Calculations on a (100) slab of IrIn in C2/m, No. 12 (17.4 Å thick film) with PBEsol (remark: doubtful: the cells may differ in a second way, such as a distortion that only some of them made, so their differences needn't come from the stated change) yield a surface energy of 2.0 J/m2.

Calculations on Ba₃ZnInGe₂ in C2/c, No. 15 with r2SCAN yield a density of 5.307 g/cm³, a mean distance to the nearest neighbour of 2.977 Å, a lattice constant a of 6.773 Å, a lattice constant b of 20.27 Å, a lattice constant c of 6.773 Å and a β of the conventional cell of 96.97 °.

With PBEsol, we obtain for a neutral Ag-on-La antisite (site 2 of 2) in La5AgS8 in I-4 (28-atom cell) a computed widest gap near the Fermi level of 1.091 eV and a computed gap between filled and empty levels of 0.114 eV.

With BEEF-vdW, we obtain for vanadium on the molybdenum site (next to 2 Mo and 6 Ta) in Ta₃Mo₅ in P4/mmm, No. 123 (1 of 20 replaced) a density of states within about 0.4 eV of the Fermi level of 0.635 states/eV per atom.

With HSE06, we obtain for the (110) surface of CoCu3Al4 in P4/mmm (4.1 Å film) (remark: doubtful) a spin polarisation near the Fermi level of -14.27 %.

With HSE06+D3(BJ), we obtain for alpha-arsenic telluride a computed widest gap near the Fermi level of 0.529 eV and a computed gap between filled and empty levels of 0.529 eV. Experimentally, As2Te3 (C2/m) has a band gap of 1.0 eV (monoclinic, 0 K).

Calculations on a (110) slab of Ce₂Si₇ in Cmmm, No. 65 (22.8 Å thick film) with PBEsol yield a work function of 4.3 eV.

With HSE06, we obtain for zirconium on the scandium site (site 1 of 2) in MgSc₂GeO₆ in R3, No. 146 (1 of 14 replaced) a substitution energy of 2.6 eV.

With HSE06, we obtain for ruthenium on the niobium site (7-fold site) in Nb₅Se₄ in I4/m, No. 87 (1 of 15 replaced) a density of states within about 0.4 eV of the Fermi level of 0.414 states/eV per atom.

Calculations on bismuth on the selenium site (next to 3 Pd) in a sheet of PdSnSe₃ (1 of 12 replaced) with r2SCAN yield a lattice constant a of 3.857 Å, a lattice constant b of 6.676 Å, a height between the outermost atoms of 6.623 Å, a mean distance from the doped site to its 3 nearest neighbours of 2.737 Å and a change in area per atom of 1.788 %.

With PBEsol, we obtain for chromium on the manganese site in θ-manganese mononitride in I4/mmm, No. 139 (1 of 16 replaced) a density of states within about 0.4 eV of the Fermi level of 0.526 states/eV per atom, a spin polarisation near the Fermi level of -2.55 %, a net spin moment of the cell of 0.608 μB and a largest spin moment on one atom of 2.758 μB.

Calculations on a neutral missing oxygen atom (next to 1 Ir) in Sc₂IrInO₈ in Cmmm, No. 65 (supercell size: 24 atoms) with r2SCAN yield a density of states within about 0.4 eV of the Fermi level of 0.456 states/eV per atom.

Calculations on vanadium on the niobium site in layered lithium niobite (1 of 8 replaced) with HSE06 (remark: doubtful: it includes the strain energy of another functional's geometry) yield a substitution energy of 0.3 eV.

With PBEsol+D3(BJ), we obtain for eta2-AlCu in C2/m, No. 12 a density of states within about 0.4 eV of the Fermi level of 0.208 states/eV per atom.

With r2SCAN, we obtain for Y2Pt4Ge3Si in P-4m2 a density of states within about 0.4 eV of the Fermi level of 0.443 states/eV per atom.

With r2SCAN, we obtain for MgIn₂SnO₆ in R3, No. 146 a lattice constant a of 5.388 Å and a lattice constant c of 14.31 Å.

Calculations on Zr substituting for Ta in TaAu5 in Amm2 (1 in 6) with HSE06 yield a density of states within about 0.4 eV of the Fermi level of 0.398 states/eV per atom.

With r2SCAN, we obtain for a (100) slab of RuNiCuAl₂ in I4mm, No. 107 (4.4 Å thick film) a work function of 4.1 eV.

Calculations on Sc₃Ti₅N₈ in R-3m, No. 166 with SevenNet-0 (machine-learned potential) yield a bulk modulus of 241 GPa.

With PBEsol, we obtain for MgZn₂HgSeTe₃ in Pm, No. 6 a volume of 29 Å³/atom.

Calculations on SiGe3C4 in Amm2 with HSE12 yield a hole mass (harmonic mean over directions) of 0.744 m_e.

Calculations on Sr₃MnN₃ in Cmcm, No. 63 with r2SCAN yield a largest spin moment on one atom of 1.671 μB.

With LDA, we obtain for the (100) surface of Cs2GeCl5Br in I4mm (11.0 Å film) an ionization energy of 6.8 eV.

With SOGGA, we obtain for neutral oxygen in an interstitial position in gold (Au) in R-3m, No. 166 (supercell size: 27 atoms) (remark: doubtful) a density of states within about 0.4 eV of the Fermi level of 0.272 states/eV per atom.

With LDA, we obtain for a neutral missing niobium atom (8-fold site) in Nb₈V in I4/mmm, No. 139 (supercell size: 27 atoms) a density of states within about 0.4 eV of the Fermi level of 1.365 states/eV per atom.

Calculations on Ni6GaAl5 in Cmmm with LDA yield a density of states within about 0.4 eV of the Fermi level of 0.453 states/eV per atom.

With DD-RSH-CAM, we obtain for molybdenum on the zirconium site (8-fold site) in Zr₃GeO₈ in I-42m, No. 121 (1 of 6 replaced) a computed widest gap near the Fermi level of 3.991 eV, a computed gap between filled and empty levels of 3.991 eV, a net spin moment of the cell of 2 μB and a largest spin moment on one atom of 1.763 μB.

Calculations on a (100) slab of Y₄InSe₃ in I4/mmm, No. 139 (11.6 Å thick film) with PET-OMat-S (machine-learned potential) yield a surface energy of 0.5 J/m2.

With r2SCAN, we obtain for a (100) slab of K₂CuNbSe₄ in Fddd, No. 70 (4.3 Å thick film) (remark: doubtful: a missing or small moment may come from starting with too little spin, or none) a computed band gap of 0.0 eV.

Calculations on Co₂AgCu₂Al₅ in Cm, No. 8 with r2SCAN yield a lattice constant a of 12.09 Å, a lattice constant b of 4.020 Å, a lattice constant c of 6.663 Å, a density of 5.900 g/cm³, a mean distance to the nearest neighbour of 2.414 Å and a β of the conventional cell of 122.0 °.

With OFR2, we obtain for neutral antisite scandium on the platinum sublattice in Sc₃Pt₂Au in P4/mmm, No. 123 (relative to the pure elements, supercell of 24 atoms) (remark: doubtful: it includes the strain energy of another functional's geometry) a formation energy of 2.6 eV.

Calculations on a (10-10) slab of Sc₄RuZnGa₂ in R-3m, No. 166 (5.3 Å thick film) with HSE06 yield a computed band gap of 0.0 eV.